DFT results

Q: What does DFT-PBEsol give for Ag5NCl2 in R-3m?
A: The mean density of states in a window of roughly ±0.2 eV centred on EF is 0.256 states/eV per atom.